Calculated properties

At the r²SCAN on r²SCAN+rVV10 geometries level, a surface Ru atom (bonded to 9 Ru, and to 2 C of the adsorbate; 0.2 Å above the adsorbate-free surface's top heavy atom) beside the adsorbed product of the step Ru(dmbd)(CO)3 → Ru(dmbd)(CO)2* + CO* (dmbd = 2,3-dimethylbutadiene) on pristine ruthenium (0001) substrate (coverage 0.99 per nm²) (remark: the product may have lower forms) shows a Bader charge of Ru (ground state) of 0.17 e and a Bader charge of Ru (with the core hole, counting its charge) of -0.14 e.
According to r²SCAN on r²SCAN+rVV10 geometries, a surface Ru atom (bonded to 6 Al and 4 Ru, and to F of the adsorbate; level with the adsorbate-free surface's top heavy atom) beside adsorbed atomic F on clean RuAl(110) (coverage 1.00 per nm²) has a Bader charge of Ru (ground state) of -1.46 e and a Bader charge of Ru (with the core hole, counting its charge) of -1.34 e.